Calculated properties

Crystal & Symmetry & Case & Method & Remark & Result \\
\hline
TS1 structure for attack of HF on Ti(OH)$_{2}$F-OTi(OH)$_{3}$ (a molecular model of TiO$_{2}$) leading to Ti–O cleavage in water & - & 3 further explicit waters, etchant at 1 mol/L, a path on which the metal first binds the new group; at this point: Ti-F forms & ωB97M-V/SMD//B3LYP-D4 & - & Ti-O Wiberg bond order (bond to the leaving group) 0.96; intrinsic atomic orbital charge on the central Ti 1.56 e; intrinsic atomic orbital charge on the leaving O -0.71 e; Ti-F Wiberg bond order (forming bond) 0.08 \\
Ga1 In1 O4 Zn1 & P2/m & defect pair of substitutional aluminum on the gallium site and a gallium-site vacancy, ordered cation arrangement, net magnetization 0 μB (q = -1), 1 μB (q = -2), local-minimum rather than ground-state structure for q = -1 & r2SCAN & one charge is never the lowest (negative U); a lower electronic state was found; other motions may carry the capture; less sure for a partly filled level; such barriers missed their lab check, and real ones can be far lower & Marcus capture barrier (electron capture at charge -1) 0.63 eV \\
diamond cubic Si & Fd$\bar{3}$m & defect pair of tellurium at a substitutional site and tellurium at a substitutional site, ground-state configuration in each charge state & DD-r2SCAN & - & relaxation volume (charge 0) 22.9 Å³; slope of the formation energy with tensile biaxial strain in the (001) plane (charge 0) -179 meV/%; slope of the formation energy with tensile strain under uniaxial stress along [110] (charge 0, minimum over orientations) -85 meV/%; slope of the formation energy with tensile strain under uniaxial stress along [110] (charge 0, maximum over orientations) -83 meV/% \\
SiCl$_{4}$ adsorbed on the CH$_{3}$O-precovered Si-terminated TaSi$_{2}$(10$\bar{1}$2) surface (6.5 CH$_{3}$O/nm²) & - & surface cell area 1.53 nm² & r2SCAN+rVV10//rev-vdW-DF2 & the same calculation in rev-vdW-DF2 missed its lab check on clean surfaces & adsorption energy (negative if bound) -0.33 eV; change in adsorption energy from the clean surface (positive if weaker) 0.09 eV \\
HfZrO4 & Pc & F on O's site next to Sc on Hf's site, an ordered alloy, in its lowest form at each charge & HSE06 & the supercell may bias an open shell's anisotropy; a charge isn't stable at this strain; not checked against measurements & transition level above the valence band top at -2% biaxial strain in the (001) plane (0/-1) 5.550 eV \\
wurtzite AlN & P6$_{3}$mc & defect pair of a nitrogen-site vacancy and the hydrogen interstitial, charge -2, Cs symmetry, local vibrational mode: the highest of 3 & r2SCAN & - & share of the mode's kinetic energy (on the defect's H) 0.98; angle of the motion from the c axis (for the defect's H) 90 degrees \\
initially bare W(110), then modified (added F: 4.7 per nm²) & - & recoil ejection of WF from the surface, kick along the outward normal to the group WF as a whole with ligands that it shared with its neighbours, which has 10 W-W, 1 W-F and 1 F-W bonds to the surface and whose W lies 1.52 Å below the highest atom, 0.85 nm² cell at 0 K, one trajectory after a recoil of 11.75 eV & r2SCAN molecular dynamics & - & largest displacement in the slab (as the WF comes clear) 0.29 Å \\
Si$_{2}$H$_{6}$ on pristine TiN(111) with an outermost Ti layer & - & molecular adsorbate, areal density 1.08 nm⁻² & rev-vdW-DF2 & at best metastable, as a reacted form is lower in r2SCAN+rVV10 & shortest bond from adsorbate H to surface Ti 1.78 Å \\
ScAl & Pm-3m & Mn on Al's site, rich limits set by the pure elements or spontaneous vacancies, ignoring other compounds & RPBE on r2SCAN geometries & not checked against measurements & solution energy (Sc-rich, Mn from bulk Mn) -0.18 eV; solution energy (Al-rich, Mn from bulk Mn) 0.69 eV \\
α-cristobalite SiO$_{2}$(101) surface with 4.9 single silanol groups per nm² & - & loss peak (mostly the O-H stretch of OH bonded to Zr; the higher in wavenumber of 2 such) in the infrared difference spectrum (after less before, reacting groups only, field normal to the surface, 20 cm-1 line width) of the step Zr-O-H* + Hf(NMe2)4 → Zr-O-Hf(NMe2)3* + HNMe2 (earlier: ZrCl4 binds at O-H and loses Cl as HCl, then H2O replaces the grafted group's Cl with OH, releasing HCl (three times)), cell area 1.6 nm² & r2SCAN+rVV10 & not checked against measurements; the product may have lower forms & infrared intensity lost (per cell, as that of one line of the same height) 120 km/mol \\
MoCl$_{4}$_ads + H_ads → MoCl$_{3}$_ads + HCl_ads on the Si-terminated tetragonal MoSi$_{2}$(112) surface pre-covered by 7.3 hydrogen atoms per square nanometre & - & surface cell area 1.24 nm² & harmonic transition-state theory on r2SCAN+rVV10//rev-vdW-DF2 & the same calculation in rev-vdW-DF2 missed its lab check on clean surfaces' barriers; the barrier may be too high, as the path starts above the reactants' lowest state; the surface itself rearranges; the layer rearranges into a higher form than its reference, and a lower one may exist; the barrier may be too low, as DFT didn't follow the whole path; only an estimate, as no saddle converged; may be too fast, as any rise to the separated fragments isn't counted & log10 of the forward rate constant in s⁻¹ (200 °C, per site at unit coverages) -5.2; log10 of the forward rate constant in s⁻¹ (300 °C, per site at unit coverages) -1.8; log10 of the forward rate constant in s⁻¹ (400 °C, per site at unit coverages) 0.5 \\
($\bar{1}$11) facet of monoclinic HfO$_{2}$ hydroxylated to 2.3 terminal and 2.3 bridging OH sites per nm² & - & band of the Mo-O stretch of O bonded to Mo (the higher in wavenumber of 2 such; one mode per cell) at the reacting site after the step O-H* + MoOCl4 → O-MoOCl3* + HCl, cell area 1.3 nm² & PBEsol & not checked against measurements; other bonds also changed, which the equation doesn't show; the product may have lower forms; rough, from few k-points & infrared intensity (per cell, summed over both in-plane directions) 40 km/mol \\
rhombohedral Bi$_{2}$Te$_{3}$ & R$\bar{3}$m & cobalt interstitial, μ$_{i}$ = μ$_{i}$(pure element) for every species & rev-vdW-DF2 with HSE06 band edges & a lower state may be missing; not checked against measurements & formation energy with Fermi level in mid gap 1.31 eV; most stable charge with Fermi level in mid gap 1 e \\
4H-SiC & - & defect pair of substitutional aluminum on the silicon site and substitutional magnesium on the silicon site, 4H polytype, charge 0, spin 3/2, on the hexagonal site of Si and the quasi-cubic site of Si, about Cs symmetry, nucleus: Al with 4 C at 1.96 to 1.99 Å, part of the defect, 1.96 Å from the atom with the most spin & PBEsol on HSE06 geometries & - & quadrupole coupling eQVzz/h of ²⁷Al 4.48 MHz; net spin on the atom (in its Voronoi cell) 0.017 electrons \\
a-Ga-Zn-O (cation ratio Ga:Zn = 2:1) & - & O atom (bonded to 1 Ga and 3 Zn; 3.83 Å from the defect) at an O vacancy (charge 0; the missing O was bonded to 3 Ga; nearest metals Ga at 1.6 Å, Ga at 1.7 Å, Zn at 3.4 Å, Zn at 3.4 Å and Ga at 3.5 Å) & r2SCAN & such values missed their lab check; a learned potential made the glass; includes a lasting rearrangement of the glass & quadrupole coupling C_Q of ¹⁷O 0.70 MHz; field-gradient asymmetry η 0.61 \\
ML SnS$_{2}$/ML Al$_{2}$Se$_{3}$ vdW heterostructure (Al$_{2}$Se$_{3}$ in the polar α-In$_{2}$Se$_{3}$ phase) & - & (1×1)/(1×1) heterostructure, polar layer lattice-matched by strain and polarized away from the SnS$_{2}$ on its six-coordinate side & HSE06-D3(BJ) on r2SCAN+rVV10 geometries & not checked against measurements & electrostatic potential step (vacuum above minus below) -2.070 V \\